Calculated properties

a-Si₃N₄ surface bearing 4.3 NH₂ groups and 4.3 NH groups per nm², reaction N-H* + Hf(NMe2)4 → N-Hf(NMe2)3* + HNMe2 (Hf(NMe2)4 = tetrakis(dimethylamido)hafnium) at a full inhibitor layer of pivalic acid (bound by tBuCOOH + NH2* → C5H9O2* + NH3; 3.4 per nm²), 1.16 nm² supercell
functional: ωB97M-V//r2SCAN+rVV10
remark: not checked against measurements; from a constrained structure, not a true saddle; its edge-sharing tetrahedra may be unusually reactive; one patch of a glass that a learned potential made; the slab has a lower form
transition-state energy relative to the separated reactants: 8.22 eV
energy barrier with respect to the adsorbed state: 8.98 eV
increase in TS energy caused by the inhibitor, relative to the uninhibited surface, each at its best site: 9.21 eV

bare Cu(111), surface Cu atom (bonded to 9 Cu, and to B of the adsorbate; level with the adsorbate-free surface's top heavy atom; one of 2 alike) beside intact adsorbed BCl2, coverage 1.14 per nm²
functional: RPBE ΔSCF on r2SCAN+rVV10 geometries
remark: its lab check passed, but had no case like this
Cu 2p3/2 core-level binding energy (CLBE, Fermi-level reference, aligned to one measured peak): 933.02 eV
Cu 2p3/2 binding energy shift relative to the substrate peak: 0.21 eV

dissociation step *Ti(NH₃)I₃ → *TiI₃ + *NH₃ on the (100) facet of TiN terminated by both N and Ti
functional: harmonic transition-state theory on rev-vdW-DF2
remark: this method missed its lab check on barriers; the saddle has no imaginary mode on a rigid slab; a lower minimum than the products' lies just after the saddle
log10(k_rev/s⁻¹) at 300 °C, per site at unit coverages: 9.6

amorphous Ta₂O₅ surface with an OH density of 4.7 nm⁻², tricarbonyl(trimethylenemethane)ruthenium adsorbed on a full inhibitor layer of acetylacetone (enol) (bound by Hacac + OH* → C5H7O2* + H2O; 3.1 per nm²), 1.27 nm² supercell
functional: transition-state theory on ωB97M-V//r2SCAN+rVV10
remark: not checked against measurements; one patch of a glass that a learned potential made; the slab has a lower form; with estimated vibrations
molecular desorption activation energy from the local Arrhenius slope at 250 °C: 0.66 eV
log10 of the molecular desorption rate constant in s⁻¹ at 150 °C: 9.7
log10 of the molecular desorption rate constant in s⁻¹ at 250 °C: 11.2
log10 of the molecular desorption rate constant in s⁻¹ at 350 °C: 12.2

the aqueous cleavage of the Si-O bond of Si(C2H5)(OH)2-OSiH3 (a cluster model of a low-k film or a silane's monolayer) by HF with H3O⁺, 3 further explicit waters, etchant at 1 mol/L, its parts already together, associative path
functional: PBE0-D3(BJ)/SMD//B3LYP-D4
remark: this method missed its lab check; the change with temperature is unreliable
log10 of the Eyring rate constant per bond (s⁻¹) at 80 °C and 1 M preassociated etchant: 1.4

OH-terminated α-cristobalite SiO₂(101), 4.9 single SiOH/nm², reaction O-H* + Hf(MeCp)2Me(OMe) → O-Hf(MeCp)2Me* + MeOH (first ligand exchange), 1.63 nm² surface cell
functional: transition-state theory on HSE06-D3(BJ)//r2SCAN+rVV10
remark: r2SCAN+rVV10 missed its lab check on barriers
log10(k/s⁻¹) from the adsorbed state at 100 °C: 7.1
log10(k/s⁻¹) from the adsorbed state at 200 °C: 8.1
log10(k/s⁻¹) from the adsorbed state at 300 °C: 8.8
log10(k/s⁻¹) from the adsorbed state at 400 °C: 9.3

gaseous MoOCl(OtBu), name: (tert-butoxo)chlorooxomolybdenum
functional: ωB97M-V//ωB97X-D3(BJ)
ground-state spin multiplicity (2S + 1): 3

amorphous oxide with a metal composition of In:Ga:Zn = 2:1:1, Ga atom (neighbours O at 1.83, 1.87 and 1.92 Å; H at 1.60 Å; nearest metal In at 2.97 Å; 1.6 Å from the defect) at an O vacancy holding one H (charge +1; as H on metal; the missing O was bonded to 1 In, 1 Ga and 1 Zn; nearest metals Ga at 1.8 Å, In at 2.3 Å, Zn at 2.6 Å, Ga at 3.3 Å and Zn at 3.5 Å)
functional: r²SCAN
remark: such values missed their lab check; a learned potential made the glass
NQCC C_Q for Ga-71: 21.6 MHz
EFG asymmetry parameter η: 0.50

gaseous GaF(NMe2)2
functional: HSE06-D3(BJ)//r2SCAN+rVV10
remark: only r2SCAN+rVV10 has a lab check's verdict
association energy of two monomers per dimer, negative if bound: -2.13 eV

the gas-phase dissociative ionization e⁻ + SiCl(NH3) → Si(NH3)⁺ + Cl + 2 e⁻
functional: B2GP-PLYP-D3(BJ)//ωB97X-D3(BJ)
remark: not checked against measurements
thermochemical threshold at 0 K: 10.61 eV

zincblende GaAs [F-43m], carbon interstitial defect, charge +1, spin 1/2, about C2v symmetry, nucleus: Ga with 4 As at 2.43 to 2.46 Å, 3.47 Å from the atom with the most spin, mean of 4 alike
functional: DD-PBE0 on HSE06 geometries
spin-up minus spin-down electron count in the atom's Voronoi cell: 0.030 electrons

the reaction CH3CH2NHCH3* → CH3CHNHCH3* + H* on Ru(10-15)
functional: r2SCAN+rVV10//rev-vdW-DF2
remark: not checked against measurements
reaction energy for separately adsorbed reactants and products: -0.41 eV